First-principles data

compound  symmetry  system  theory  remark  result  observed
GeS2  P42/nmc, tetragonal  Bi replacing S, substitution level 1/16  HSE06+D3(BJ)  doubtful: a missing or small moment may come from starting with too little spin, or none  calculated widest gap near the Fermi level 0.486 eV; calculated gap between filled and empty levels 0.000 eV; net spin moment of the cell 0.000 μB; largest spin moment on one atom 0.000 μB  undoped GeS2 (amorphous, glass): optical gap 3.2 eV (approximate)
Mg2CdSe2Te  Cm, monoclinic  Zn replacing Cd, substitution level 1/6  hybrid DFT (HSE06)  -  calculated widest gap near the Fermi level 2.816 eV; calculated gap between filled and empty levels 2.816 eV  -
La3Fe2B2N3(100) surface  I4/mmm, tetragonal  d_slab = 5.5 Å  DFT (LDA)  doubtful: it includes the strain energy of another functional's geometry  surface energy 1.92 J/m²  -
Cu2HfS2Se  C2/m, monoclinic  -  DFT (PBEsol)  -  lowest optical phonon at the zone centre (negative if imaginary) 45.08 cm⁻¹  -
Hf3ZrO8  Pmm2, orthorhombic  -  DFT (r2SCAN)  -  lattice constant a 3.572 Å; lattice constant b 7.142 Å; lattice constant c 5.187 Å  -
Nb6WRh  I4/mmm, tetragonal  -  MVS  -  density of states within about 0.4 eV of the Fermi level 0.732 states/eV per atom  -
NaBaAgSnSe4(100) surface  I-4, tetragonal  d_slab = 7.4 Å  DFT (r2SCAN)  -  surface energy 0.27 J/m²  -
In3Ga4Ge2(10-10) surface  P-62m, hexagonal  d_slab = 12.5 Å  DFT (PBEsol)  -  density of states within about 0.2 eV of the Fermi level 0.420 states/eV per atom  -
La3Ir2PtSn3  P-62m, hexagonal  -  DFT (PBEsol)  -  density of states within about 0.2 eV of the Fermi level 0.505 states/eV per atom; shear modulus (Hill average) 50.10 GPa; Young's modulus (Hill average) 131.2 GPa; elastic constant C11 173.1 GPa; elastic constant C12 75.70 GPa; elastic constant C13 87.72 GPa  -
ZnAs2  P43212  (001) surface, 4.8 Å film  hybrid DFT (HSE06)  -  ionization potential 5.23 eV  -
Mg4In4Ga  Cm, monoclinic  -  DFT (r2SCAN)  doubtful: the cell and its end members may not have kept one structure  energy of mixing from Mg8Ga and In8Ga in the I4/mmm structure -78.02 meV/atom  -
Sc2O2ClBr  -  Te replacing Br in a sheet, substitution level 1/4  DFT (PBEsol)  doubtful  work function 6.14 eV  -
Y2NBi(100) surface  P4/nmm, tetragonal  d_slab = 11.3 Å  DFT (r2SCAN)  -  surface energy 1.11 J/m²  -
CaPdPtAu4  I-4m2, tetragonal  -  DFT (PBEsol)  -  bulk modulus 146 GPa  -
Sc2ZnGa  P4/mmm, tetragonal  In replacing Ga, substitution level 1/8  PET-OMat-S (machine-learned potential)  -  substitution energy 0.47 eV  -
Cu3FeS4  I-42m, tetragonal  Ga replacing Fe, substitution level 1/4  hybrid DFT (HSE06)  -  net spin moment of the cell 7 μB; largest spin moment on one atom 3.704 μB  -
La2BiO2  I4/mmm, tetragonal  Nb replacing La, substitution level 1/10  r2SCAN+rVV10  -  density of states within about 0.4 eV of the Fermi level 0.278 states/eV per atom  -
La2Pd3Zn4Al  P-4m2  neutral La-on-Pd antisite (8-fold site), 30-atom cell, from the pure elements  DFT (r2SCAN)  -  defect formation energy 2.21 eV  -
CdHg2S3(010) surface  Cc, monoclinic  d_slab = 6.2 Å  PBEsol+D3(BJ)  -  electron affinity 4.51 eV  -
Ga2AlNAs2(010) surface  Cm, monoclinic  d_slab = 7.5 Å  r2SCAN+SOC  -  ionization potential 5.43 eV  -
lithium niobate-type MgTiO3  -  Ce replacing Ti, substitution level 1/14  DFT (r2SCAN)  -  calculated widest gap near the Fermi level 2.663 eV; calculated gap between filled and empty levels 2.663 eV  undoped MgTiO3 (geikielite, R-3): band gap 3.7 eV
YScIrZn(110) surface  F-43m, cubic  d_slab = 7.1 Å  DFT (PBEsol)  -  surface energy 1.30 J/m²  -
HoPO4  -  (110) thin film, ≈10 Å thick, O → Se substitution at the outermost O sites  DFT (PBEsol)  -  work function 4.73 eV  -
YScIn2N4  I4/mmm  neutral N vacancy (next to 4 In, 1 Sc and 1 Y), 32-atom cell, from the pure elements  SevenNet-l3i5 (machine-learned potential)  -  defect formation energy 1.11 eV  -
RhPdNiAl(110) surface  F-43m, cubic  d_slab = 6.3 Å  DFT (PBEsol)  -  net moment 0.26 μB per atom  -
ZrAl2Si  I4/mmm, tetragonal  -  r2SCAN+rVV10  doubtful: it includes the strain energy of another functional's geometry  energy of formation -0.49 eV per atom  -
PtCoCu2  I-4m2  -  EAM (force field)  -  bulk modulus 171 GPa  -
Hf3PtS4Se4  Cm, monoclinic  neutral Se vacancy (site 3 of 4), 24-atom supercell, referenced to the pure elements  DFT (LDA)  doubtful: it includes the strain energy of another functional's geometry  defect formation energy 1.75 eV  -
NbIrCuAl(110) surface  F-43m, cubic  d_slab = 6.5 Å  DFT (PBEsol)  -  work function 4.58 eV  -
HgZn4Te5  Imm2  -  DFT (LDA)  -  mean electron mass 0.05 electron masses  -
ZrSSe  Pmn21, orthorhombic  2D form, 1L nanosheet  r2SCAN+D3(BJ)  -  cleavage energy 0.32 J/m²  -
Ca2AgN(001) surface  Cmcm, orthorhombic  d_slab = 7.3 Å  HSE12+SOC  -  calculated band gap 0.00 eV  -